LAK run on Bi5SbTe9, neutral Bi_Te (site 7 of 9) in a sheet, 30-atom supercell (remark: doubtful) finished: WF = 5.31 eV
GGA-PBEsol run on Cr2Br3Cl3, sheet (remark: doubtful: the cell and its end members may not have kept one structure) finished: enthalpy of mixing from the two-dimensional end members CrBr3 and CrCl3 of the same structure type = 3.700 meV/atom
LAK run on orthorhombic OsB2 (Pmmn, No. 59) finished: average DOS within approximately ±0.4 eV of the Fermi level = 0.194 states/eV per atom
HSE06@PBE run on SnBiSbTe4 (P2_1/m, No. 11), 2D sheet, 2L finished: electron affinity = 4.19 eV